DFT results

compound, space group, functional, calculated smallest direct gap [eV]
Li2Ag2TiSe4, C222, DD-r2SCANH+SOC, 2.861